Formula  Symmetry  Case  Functional  Remark  Atomic spin population (Voronoi partitioning) [electrons]  s-projected spin magnetization within the atom's PAW sphere [electrons]  p-orbital spin population in the atom's PAW sphere [electrons]  Nd↑ − Nd↓ in the atom's PAW sphere [electrons]
diamond cubic Si  Fd-3m  As on Si's site next to interstitial C, charge 0, spin 1/2, about Cs symmetry, nucleus: Si with 4 Si at 2.32 to 2.36 Å, 3.32 Å from the atom with the most spin, mean of 2 alike  hybrid DFT (HSE06)  sensitive to the k-mesh  0.033  0.004  0.013  0.001